{"compound": "In4GaP5", "space_group": "Imm2", "method": "PET-OMAD-S+D3(BJ) (machine-learned potential)", "Θ_D (elastic) [K]": 299.8}
{"compound": "In2Al3As3Bi2", "space_group": "Imm2, no. 44", "method": "PBEsol", "Θ_D (elastic) [K]": 225.4}
{"compound": "ZnCdMgS3", "space_group": "P63mc, no. 186", "method": "PBEsol", "Θ_D (elastic) [K]": 281.9}
{"compound": "NaLiTlSb", "space_group": "R3m", "method": "PBEsol", "remark": "doubtful: it relaxed to a cell whose proportions differ from the given one's by over 8%", "Θ_D (elastic) [K]": 120.6}
{"compound": "Ti2MoAl5", "space_group": "Pmm2", "method": "HSE06", "Θ_D (elastic) [K]": 579.3}
{"compound": "VCu4", "space_group": "C2/m", "method": "PET-OMat-S (machine-learned potential)", "remark": "not the ground state", "Θ_D (elastic) [K]": 324.2}
{"compound": "Pd4Ru3CoSi4", "space_group": "I-42m, no. 121", "method": "PET-OMat-S (machine-learned potential)", "Θ_D (elastic) [K]": 285.1}
{"compound": "Mo3Nb5", "space_group": "Pmm2, no. 25", "method": "PBEsol", "Θ_D (elastic) [K]": 377.1}